Calculated properties

We ran HSE06 hybrid DFT on an interstitial F atom complexed with a Li atom occupying a Ga lattice site in GaN (charge -2, spin 1/2, about Cs symmetry) and found that its net spin on all the F atoms is 0.08 electrons, its net spin on all the Ga atoms is -0.01 electrons, its net spin on all the Li atoms is 0.00 electrons and its net spin on all the N atoms is 0.93 electrons.